Calculated properties

We ran AM05 on the neutral chlorine self-interstitial in Tl2KRbCl4 (P2/m, No. 10) (32-site supercell, all Δμ = 0 relative to the elemental phases) (remark: doubtful: it includes the strain energy of another functional's geometry) and found that its energy of formation is 0.58 eV.
When silver at the bismuth position in Bi2SnGa2 (I4/mmm, No. 139) (1 out of 10) is calculated with HSE06 (remark: doubtful: it includes the strain energy of another functional's geometry), the substitutional energy is 0.09 eV.
When Sn4Ga3MgSr2 (C222, No. 21) is calculated with HSE06, the electronic DOS in a window of about ±0.4 eV centered on the Fermi energy is 0.305 states/eV per atom.
When silver at the copper position in CuMg5O6 (C2/m, No. 12) (1 out of 4) is calculated with HSE06 (remark: doubtful), the calculated largest spacing between adjacent energy levels near the Fermi level is 2.156 eV.
When MoPd3 (I4/mmm) is calculated with OFR2, the electronic DOS in a window of about ±0.2 eV centered on the Fermi energy is 0.755 states/eV per atom and the average v_F is 3.787 10⁵ m/s.
We ran rVV10 on a two-dimensional structure of Pt5Se9Te (Cm, No. 8) (1-layer) (remark: doubtful) and found that its ionization potential (IP) is 5.59 eV.
When phosphorus at the tellurium position in Zr5Te4 (I4/m, No. 87) (1 out of 12) is calculated with PBEsol, the electronic DOS in a window of about ±0.4 eV centered on the Fermi energy is 0.686 states/eV per atom.
We ran r2SCAN+rVV10 on the (100) surface of InCrO3 (Pnma) (5.4 Å film) (remark: not the ground state) and found that its calculated electronic band gap is 0.40 eV.
When a neutral vacancy on the tin sublattice in Sn2PbSrO6 (Imm2, No. 44) (30-site supercell, all Δμ = 0 relative to the elemental phases) is calculated with SevenNet-0 (machine-learned potential), the energy of formation is 6.13 eV.
We ran r²SCAN on iridium at the zinc position in cubic spinel Ga2ZnO4 (1 out of 4) and found that its lattice constant a is 8.396 Å, its average bond length at the dopant site (4 nearest neighbors) is 2.097 Å and its relative change in volume per atom is 2.478 %.
When strontium at the potassium position in AlKFr2Cl6 (Fm-3m, No. 225) (1 out of 4) is calculated with PBEsol (remark: doubtful), the substitutional energy is 0.85 eV.
When K substituting for La (next to 8 Ge and 4 Pt) in La2PtGe3 (Pmm2) (1 in 8) is calculated with r²SCAN, the substitutional energy is 2.52 eV.
We ran r2SCAN+D3(BJ)-ATM on Y6P5As (C2/m, No. 12) and found that its electronic DOS in a window of about ±0.4 eV centered on the Fermi energy is 0.077 states/eV per atom.
When GaPt2Ti2Sb (I-42d, No. 122) is calculated with PET-OMat-S+D3(BJ) (machine-learned potential), the average volume per atom is 18.4 Å³ per atom.
When the neutral tellurium self-interstitial in Cd5MgTe6 (R3, No. 146) (supercell of 24 atoms) is calculated with HISS, the calculated largest spacing between adjacent energy levels near the Fermi level is 1.254 eV and the calculated HOMO-LUMO gap is 1.254 eV.
When the (110) AlPdIrZr surface (F-43m, No. 216) (4.5 Å thick film) is calculated with HSE06, the calculated electronic band gap is 0.00 eV.